Calculated properties

Compound, Symmetry, Functional, Remark, Energy of mixing from Ca3NBi and Sr3NBi in the Pm-3m structure [meV/atom]
ordered Sr2.5Ca0.5NBi, I4/mmm, PBE0, doubtful: it includes the strain energy of another functional's geometry, 7.929
Sr2CaNBi, P4/mmm, LDA (VWN), doubtful: it includes the strain energy of another functional's geometry, 14.99